formula & space group & case & theory & remark & result \\
\hline
Sr3YAu4Al4 & Pm & - & PBEsol & - & formation energy -0.65 eV per atom \\
Sr6RhGa2 & No. 157 & In on the Ga site, 1/6 substitution & r2SCAN+SOC & - & density of states within about 0.4 eV of the Fermi level 0.680 states/eV per atom \\
YCuIn5 & No. 123 & neutral missing Y atom, 28-atom simulation cell & r2SCAN & - & mean outward shift of the defect site's first shell of neighbours -0.098 Å; largest shift of a host atom 0.107 Å \\
MgHgI2 & No. 194 & Cl on the I site, 6.25% Cl-doped & DD-r2SCANH & doubtful: the cells may differ in a second way, such as a distortion that only some of them made, so their differences needn't come from the stated change & calculated widest gap near the Fermi level 4.665 eV; calculated gap between filled and empty levels 4.665 eV \\
Zr10AlSn5 & No. 5 & intermediate pair & r2SCAN+SOC & - & density of states within about 0.4 eV of the Fermi level 0.569 states/eV per atom \\
Pt2Si & I4/mmm & - & HSE06 & - & density of states within about 0.4 eV of the Fermi level 0.212 states/eV per atom \\
WAlO4 & Cmmm & - & MS-B86bl & doubtful: the average over energy may be far from the value at the Fermi level itself, and can even change the other way & density of states within about 0.4 eV of the Fermi level 0.188 states/eV per atom \\
TiCoNi2Al2 & Cmmm & (010) surface, 6.2 Å film & HISS & - & density of states within about 0.2 eV of the Fermi level 0.406 states/eV per atom \\
(110) Sc4AuGa3 surface & No. 123 & 7.1 Å thick film & PBEsol & - & work function 3.98 eV \\
(10-10) BaMg2FeH8 surface & No. 164 & 7.8 Å thick film & MS2 & - & electron affinity 1.78 eV \\
(11-20) La2FeSnO6 surface & No. 148 & 11.6 Å thick film & HSEsol & not the ground state & magnetic moment 0.50 μB per atom \\
GdPtP & - & (11-20) thin film, thickness of about 10 Å, with substitution of the outermost Gd by La & r2SCAN & - & work function 3.35 eV \\
PbZnTe2 & No. 160 & two-dimensional crystal, 1-layer-thick film & HSE06+D3 & - & calculated band gap 1.90 eV \\
MgHgTe2 & No. 31 & - & PBEsol & - & lowest optical phonon at the zone centre (negative if imaginary) 21.85 cm⁻¹ \\
(001) scheelite-type SrZnF4 surface & - & 5.8 Å thick film & LDA & - & electron affinity 3.41 eV \\
(010) Mg3Zn3S5Se surface & No. 8 & 5.9 Å thick film & LDA & doubtful: it includes the strain energy of another functional's geometry & surface energy 0.71 J/m² \\
ZrRuP & No. 157 & Sb on the P site (next to 3 Ru and 6 Zr), 1/9 substitution & r2SCAN & doubtful: the average over energy may be far from the value at the Fermi level itself, and can even change the other way & density of states within about 0.4 eV of the Fermi level 0.468 states/eV per atom \\
(110) SrCaMgP2 surface & No. 36 & 8.2 Å thick film & LDA & doubtful: it includes the strain energy of another functional's geometry & surface energy 1.14 J/m² \\
MoReS3Te & Pmn21 & sheet, 1 layer & rVV10 & doubtful & work function 4.79 eV \\
Na3Sr3P2Sb & No. 157 & Si on the P site, 1/6 substitution & r2SCAN & - & lattice constant a 7.856 Å; lattice constant c 4.673 Å; mean distance from the doped site to its 9 nearest neighbours 3.243 Å; change in volume per atom 1.545 % \\
Sc2CF2 & - & two-dimensional crystal & PBEsol & - & ionization energy 4.98 eV \\
(10-10) Cs2SrMnBr6 surface & No. 164 & 20.0 Å thick film & r2SCAN+rVV10 & - & ionization energy 5.33 eV \\
Cu2RhSe4 & No. 10 & P on the Se site (next to 2 Cu and 2 Rh), 1/16 substitution & r2SCAN & - & substitution energy 0.60 eV \\
(100) Ta6WMo surface & No. 139 & 4.6 Å thick film & SevenNet-l3i5 (machine-learned potential) & - & surface energy 1.89 J/m² \\
(11-20) BaPdGe2 surface & No. 166 & 12.8 Å thick film & r2SCAN+SOC & - & calculated band gap 0.00 eV \\
LaCu2F8 & No. 97 & neutral missing Cu atom, 33-atom simulation cell & PBEsol & - & mean outward shift of the defect site's first shell of neighbours 0.286 Å; largest shift of a host atom 0.369 Å \\
Ca2SnO4 & No. 55 & Au on the Sn site, 1/4 substitution & r2SCAN+D3(BJ)-ATM & - & net spin moment of the cell 1 μB; largest spin moment on one atom 0.335 μB \\
Ta2Nb3Mo & Amm2 & - & PET-OMAD-S (machine-learned potential) & - & volume 17.2 Å³ per atom \\
Zn2SiGeP4 & No. 82 & - & HSE06 & - & calculated widest gap near the Fermi level 1.907 eV; calculated gap between filled and empty levels 1.907 eV \\
(110) TaFe surface & No. 221 & 10.7 Å thick film & PBEsol & - & work function 4.53 eV \\
NbBSe & No. 166 & - & LDA (VWN) & doubtful & density of states within about 0.4 eV of the Fermi level 0.203 states/eV per atom \\
FrPtF6 & No. 166 & Ag on the Pt site, 1/4 substitution & PBEsol & - & density of states within about 0.4 eV of the Fermi level 0.773 states/eV per atom \\